At the PET-OMAD-S (machine-learned potential) level, Ge$_{2}$BiIn$_{3}$Te$_{8}$ [Pm] (remark: doubtful: it relaxed to a cell whose proportions differ from the given one's by over 8%) shows a formation energy from the elements of -0.08 eV per atom.
At the GGA-PBE level, Sn$_{3}$Ge$_{3}$Si$_{4}$ [Imm2] shows a formation energy from the elements of 0.12 eV per atom.
According to r²SCAN, Sr$_{2}$ZrNbO$_{6}$ [I4/m] has a formation energy from the elements of -3.36 eV per atom.
At the SevenNet-0 (machine-learned potential) level, Zn4Se3Te [P3m1] shows a formation energy from the elements of -0.65 eV per atom.
According to r²SCAN, Sc5FeN6 [P-3m1] (remark: doubtful: it includes the strain energy of another functional's geometry) has a formation energy from the elements of -1.80 eV per atom.
At the GGA-PBEsol level, Li$_{2}$SrTaNbO$_{7}$ [Cmcm] shows a formation energy from the elements of -2.84 eV per atom.
According to GGA-PBEsol, WFeB [Fmmm] (remark: doubtful: it includes the strain energy of another functional's geometry) has a formation energy from the elements of -0.17 eV per atom.
At the GGA-PBEsol level, WSnSSe$_{3}$ [P3m1] (remark: doubtful: it includes the strain energy of another functional's geometry) shows a formation energy from the elements of -0.23 eV per atom.